Calculated properties

1. non-crystalline SiO₂ with free OH at an areal density of 1.4 nm⁻², etch step (*O)3Si(OH) + HF(g) + NH3(g) → (*O)3SiF + H2O(g) + NH3(g) (HF replacing OH, with NH3 as the proton's relay), surface Si with pre-reaction bonds to O of 1.62, 1.63, 1.65 and 1.66 Å, of which the 1.62 Å one breaks, lateral cell area 1.45 nm²: RPBE//r2SCAN+rVV10 (remark: not checked against measurements; one patch of a glass that a learned potential made; one site of one small amorphous model; the surface is metastable, as it has a lower form) simultaneous adsorption energy of both reactant molecules (below zero when bound) -0.78 eV, relative energy of the separated products (separated reactants = 0) -0.43 eV, E(adsorbed products) − E(separated reactants) -0.20 eV, E_des (both gaseous products together) -0.23 eV
2. β-phase Si₃N₄(0001) at coverages of 6.0 NH₂ nm⁻² and 6.0 NH nm⁻², reaction N-SiH(NMe2)2* + NH3 + NH3 → N-SiH(NH2)(NMe2)* + HNMe2 + NH3 (co-reactant's ligand exchange; following N-H* + SiH(NMe2)3 → N-SiH(NMe2)2* + HNMe2; the grafted Si is bonded to one NH of the surface), periodic cell with a 1.50 nm² cross section: HSE06-D3(BJ)//r2SCAN+rVV10 (remark: not checked against measurements) E_co-ads (both molecules, before reaction), negative if bound -0.68 eV, ΔE from infinitely separated reactants to infinitely separated products 0.27 eV, reaction energy from separated reactants to separated products at the most favorable site found 0.07 eV, ΔE_rxn from separated reactants to products still adsorbed on the surface -0.46 eV, E_des, both gas-phase products 0.73 eV
3. Ge(100)-(2×1) surface with every surface dimer terminated by one I per atom, etch step (*Ge)2(*GeI)GeI + H2O(g) + H2O(g) → (*Ge)2(*GeI)Ge(OH) + HI(g) + H2O(g) (H2O replacing I, with a second H2O as the proton's relay), lateral cell area of 1.28 nm²: RPBE//r2SCAN+rVV10 (remark: not checked against measurements) joint adsorption energy of both molecules prior to reaction, with negative values for bound states 0.68 eV, ΔE_r from isolated reactants to desorbed products 0.31 eV, reaction energy to the adsorbed products, referenced to the separated reactants, excluding desorption 0.36 eV, combined desorption energy of the two gas-phase products -0.05 eV